Computed values

Pd2Os5(0001) slab (R-3m) by r2SCAN => work function Φ 4.89 eV
MgBaSi(001) slab (P4/nmm) by r2SCAN => work function Φ 1.58 eV
Cu4MnTh(110) slab (F-43m) by r2SCAN => work function Φ 3.88 eV
C54 TiSi2(311) slab (Fddd) by r2SCAN => work function Φ 4.14 eV [experiment: TiSi2 (Fddd): work function 3.95 eV]
AlMnTi(013) slab (Imma) by r2SCAN => work function Φ 3.95 eV
WNb4SiB2(102) slab (I4/mcm) by r2SCAN => work function Φ 4.13 eV
Lu2RuAl3 (P63/mmc), (11-20) surface by r2SCAN => work function Φ 3.84 eV
SnGa2Ir2(021) slab (Pbcn) by r2SCAN => work function Φ 4.46 eV